formula & space group & system & method & remark & substitution energy [eV] \\
\hline
tetragonal IrNi$_{6}$Cu & P4/mmm, no. 123 & $\mathrm{Pt_{Ni}}$ defect (next to 4 Ir and 8 Ni), 1 out of 24 & SevenNet-0 (machine-learned potential) & - & 0.24 \\
gamma2-Mn$_{5}$Al$_{8}$ & - & $\mathrm{Zn_{Mn}}$ defect (next to 6 Al and 6 Mn), 1 out of 10 & SevenNet-0 (machine-learned potential) & - & 0.42 \\
tetragonal Li$_{4}$SSe & P4/mmm, no. 123 & $\mathrm{N_{S}}$ defect, 1 out of 4 & SevenNet-0 (machine-learned potential) & - & 3.63 \\
Au5Zn4Al & P4/mmm & Ag substituting for Zn (next to 1 Al, 8 Au and 5 Zn), 1 in 16 & DFT (PBEsol) & - & 0.13 \\
tetragonal Pd$_{2}$Ge & I4/mmm, no. 139 & $\mathrm{Ga_{Ge}}$ defect, 1 out of 8 & r2SCAN+SOC & doubtful: it includes the strain energy of another functional's geometry & -0.27 \\
chalcopyrite AgAlSe$_{2}$ & I-42d, no. 122 & $\mathrm{Ti_{Al}}$ defect, 1 out of 10 & DFT (PBEsol) & - & 0.33 \\
trigonal Cd$_{2}$Zn$_{4}$S$_{3}$Te$_{3}$ & P3m1, no. 156 & $\mathrm{Hg_{Cd}}$ defect (next to 3 S and 1 Te), 1 out of 8 & r2SCAN+rVV10 & - & 1.07 \\
InGa3P3As & Cm & Si substituting for P (site 2 of 4), 1 in 12 & DFT-LDA & doubtful: it includes the strain energy of another functional's geometry & 1.60 \\
Nb2GaC MAX phase & P63/mmc & Ge substituting for C, 1 in 8 & DFT-LDA & doubtful: it includes the strain energy of another functional's geometry & 4.02 \\
Au2Ag7 & P-62m & Pt substituting for Ag (11-fold site), 1 in 21 & DFT (PBEsol) & - & -0.01 \\
stibnite (Sb$_{2}$S$_{3}$) & - & $\mathrm{Br_{S}}$ defect (3-fold site), 1 out of 24 & rVV10 & - & 0.00 \\
orthorhombic Ta$_{2}$W$_{3}$Mo$_{3}$ & Pmm2, no. 25 & $\mathrm{Nb_{Mo}}$ defect (next to 4 Mo, 2 Ta and 2 W), 1 out of 12 & DFT (r2SCAN) & - & -0.07 \\
LiNbO3-type MgTiO$_{3}$ & - & $\mathrm{Br_{O}}$ defect, 1 out of 24 & DFT (r2SCAN) & - & 6.14 \\
rhombohedral Y$_{8}$Bi$_{3}$SbTe$_{4}$ & R-3m, no. 166 & $\mathrm{Br_{Te}}$ defect (site 1 of 2), 1 out of 8 & DFT (PBEsol) & - & 0.62 \\
tetragonal Mn$_{2}$Ga$_{5}$ & P4/mbm, no. 127 & $\mathrm{Ni_{Mn}}$ defect, 1 out of 12 & DFT (PBEsol) & - & 0.01 \\
Ca6MoO8 & I4/mmm & In substituting for Ca, 1 in 12 & DFT (r2SCAN) & doubtful: it includes the strain energy of another functional's geometry & 4.26 \\
cubic Ta$_{3}$Al$_{2}$C & P4$_{1}$32, no. 213 & $\mathrm{Si_{Al}}$ defect, 1 out of 8 & DFT (r2SCAN) & doubtful & 0.36 \\
cubic YPtPdIn & F-43m, no. 216 & $\mathrm{Zn_{Pt}}$ defect, 1 out of 8 & r2SCAN+SOC & doubtful: it includes the strain energy of another functional's geometry & 1.25 \\
orthorhombic Ba$_{2}$PtPd$_{3}$Ga$_{4}$ & C222, no. 21 & $\mathrm{Si_{Ga}}$ defect (site 2 of 3), 1 out of 12 & DFT (PBEsol) & - & 0.02 \\
orthorhombic CaV$_{3}$Sb$_{4}$ & Fmmm, no. 69 & $\mathrm{Nb_{V}}$ defect (site 1 of 2), 1 out of 12 & hybrid DFT (HSE06) & - & -0.12 \\
hexagonal LiBaP & P-6m2, no. 187 & $\mathrm{Sr_{Ba}}$ defect, 1 out of 8 & DFT (r2SCAN) & - & 0.08 \\
trigonal Ta$_{2}$Ru & P-3m1, no. 164 & $\mathrm{Pt_{Ru}}$ defect, 1 out of 12 & r2SCAN+SOC & doubtful: it includes the strain energy of another functional's geometry & 0.38 \\
hexagonal LaYO$_{3}$ & P-6m2, no. 187 & $\mathrm{N_{O}}$ defect, 1 out of 18 & DFT (PBEsol) & - & 5.42 \\
AgPd2AuO4 & P2/m & S substituting for O (3-fold site), 1 in 12 & DFT (r2SCAN) & - & 0.65 \\
rhombohedral In$_{2}$Sb$_{2}$S$_{3}$Te$_{3}$ & R3m, no. 160 & $\mathrm{P_{S}}$ defect (site 3 of 3), 1 out of 12 & DFT-LDA & doubtful: it includes the strain energy of another functional's geometry & 1.71 \\
monoclinic Tl$_{2}$MoO$_{4}$ & C2, no. 5 & Mo-site vanadium, 1 out of 4 & AM05 & doubtful: it includes the strain energy of another functional's geometry & 0.87 \\
monoclinic Mg$_{2}$ZrTiN$_{4}$ & P2/m, no. 10 & $\mathrm{Si_{N}}$ defect (next to 3 Mg, 1 Ti and 2 Zr), 1 out of 16 & r2SCAN+rVV10 & - & 7.50 \\
orthorhombic TlSn$_{2}$Br$_{5}$ & Fmmm, no. 69 & $\mathrm{In_{Sn}}$ defect, 1 out of 8 & hybrid DFT (HSE06) & doubtful: it includes the strain energy of another functional's geometry & 0.53 \\
rhombohedral Bi2Se3 & R-3m & V substituting for Bi, 1 in 14 & DFT (r2SCAN) & doubtful: it includes the strain energy of another functional's geometry & -0.71 \\
zircon (ZrSiO$_{4}$) & - & $\mathrm{Ga_{Zr}}$ defect, 1 out of 6 & DFT (PBEsol) & - & 8.85 \\
triclinic W$_{3}$MoS$_{3}$Te$_{5}$ & P1, no. 1 & $\mathrm{Cl_{S}}$ defect (site 3 of 3), 1 out of 6 & rev-vdW-DF2 & doubtful: it includes the strain energy of another functional's geometry & 1.23 \\
tetragonal In$_{2}$AlPSb$_{2}$ & I-4m2, no. 119 & $\mathrm{Ge_{Al}}$ defect, 1 out of 5 & DFT (r2SCAN) & doubtful & 1.31 \\